Computed values

the amorphous phase of Co2Si (quenched from the melt, spins initialised parallel, no thermal vibrations, 1/ρ = 1/ρ↑ + 1/ρ↓) was studied in PBEsol + Kubo-Greenwood (remark: this method missed its lab check on glasses; spin mixing could raise it; a learned potential made the glass), where its residual dc resistivity equals 155 μΩ cm.
Within LDA + Kubo-Greenwood on PBEsol geometries, a random distribution of Sn on the Al sublattice of Al2Cu in No. 140 (concentration 37% on the aluminum sublattice, 24.8 per 100 sites overall, frozen ions, orientationally averaged) is found to have a ρ_res of 11.1 μΩ cm and a concentration-normalised residual resistivity of the defects of 0.45 μΩ cm per % of sites.
Within LDA + Kubo-Greenwood on PBEsol geometries, a random distribution of Cu on the Rh sublattice of Rh in No. 225 (mean over directions with stationary atoms, 2.9 defects for every 100 sites of the host lattice) is found to have a ρ_res of 7.4 μΩ cm and a concentration-normalised residual resistivity of the defects of 2.6 μΩ cm per % of sites.
Within PBEsol + Kubo-Greenwood, a random distribution of Br on the Ta sublattice of Ta in No. 229 (mean over directions with stationary atoms, 3.0 defects for every 100 sites of the host lattice) is found to have a ρ_res of 21.7 μΩ cm and a concentration-normalised residual resistivity of the defects of 7.2 μΩ cm per % of sites.
the amorphous phase of Ti54Si36O10 (prepared by melt quenching, static atoms) was studied in LDA + Kubo-Greenwood on PBEsol geometries (remark: the same calculation in r2SCAN missed its lab check on glasses; a learned potential made the glass), where its residual dc resistivity equals 205 μΩ cm.
Within LDA + Kubo-Greenwood on PBEsol geometries, amorphous Ir54Ta36N10 (melt-quenched, atoms at rest) (remark: the same calculation in r2SCAN missed its lab check on glasses; a learned potential made the glass) is found to have a residual dc resistivity of 186 μΩ cm.
A random distribution of Pd on the Al sublattice of Al in No. 225 (mean over directions with stationary atoms, 12.0 defects for every 100 sites of the host lattice) was studied in r2SCAN + Kubo-Greenwood on PBEsol geometries, where its ρ_res equals 27.2 μΩ cm and its concentration-normalised residual resistivity of the defects equals 2.3 μΩ cm per % of sites.
Within r2SCAN + Kubo-Greenwood on PBEsol geometries, amorphous Ru36Al54O10 (melt-quenched, atoms at rest) (remark: this method missed its lab check on glasses; the true value may be far higher, owing to localization; its elements have begun to separate, so it may depend on the cell's size; a learned potential made the glass) is found to have a residual dc resistivity of 346 μΩ cm.
the amorphous phase of Ta48Al12N40 (prepared by melt quenching, static atoms) was studied in LDA + Kubo-Greenwood on PBEsol geometries (remark: the same calculation in r2SCAN missed its lab check on glasses; a learned potential made the glass), where its residual dc resistivity equals 262 μΩ cm.
the amorphous phase of Ru72W18C10 (prepared by melt quenching, static atoms) was studied in LDA + Kubo-Greenwood on PBEsol geometries (remark: the same calculation in r2SCAN missed its lab check on glasses; one sample is partly crystalline; a learned potential made the glass), where its residual dc resistivity equals 107 μΩ cm.
Within PBEsol + Kubo-Greenwood, randomly placed Ta atoms on Sc sites in Al3Sc in Pm-3m (5.8 per 100 lattice sites, or 23% of the Sc sites, atoms at rest, averaged over directions) is found to have a ρ_res of 24.8 μΩ cm and a concentration-normalised residual resistivity of the defects of 4.3 μΩ cm per % of sites.
Antisite mixing between the sublattices of YAl3 in No. 194 (long-range order parameter S = 0.00, with 1 fully ordered and 0 fully disordered, static lattice, directionally averaged) was studied in r2SCAN + Kubo-Greenwood on PBEsol geometries (remark: not checked against measurements; the lattice partly rebuilt itself on relaxing; a cell changed shape, which a film might not allow), where its ρ_res equals 128 μΩ cm.
Within r2SCAN + Kubo-Greenwood on PBEsol geometries, a random distribution of In on the Mo sublattice of Mo in No. 229 (mean over directions with stationary atoms, 3.0 defects for every 100 sites of the host lattice) is found to have a ρ_res of 21.9 μΩ cm and a concentration-normalised residual resistivity of the defects of 7.3 μΩ cm per % of sites.